Simulation summary

Fe1 Pd3 in Pm$\bar{3}$m (cell parameters taken from Ni$_{3}$Fe) was studied in PBEsol, where its net moment equals 0.93 μB/atom. As measured, unstrained Fe1 Pd3 (phase not stated) has a saturation moment per atom of 1.09 μB (atomically ordered, extrapolated to 0 K and infinite field, magnetic induction).

Within PBEsol, Ba2 La1 O6 Ru1 in R$\bar{3}$ (1.5 GPa) is found to have a net moment of 0.30 μB/atom.

MnTe in P63/mmc (+2% biaxial strain in the (0001) plane, other dimensions held) was studied in PBEsol, where its net moment equals 0.00 μB/atom.

Within HSE06, hausmannite (Mn$_{3}$O$_{4}$) (+2% biaxial strain parallel to (100)) (remark: not the ground state) is found to have a net moment of 1.86 μB/atom. In experiments on unstrained Mn3O4 (body-centred tetragonal, I41/amd), the saturation moment per atom is 0.264 μB (0 K).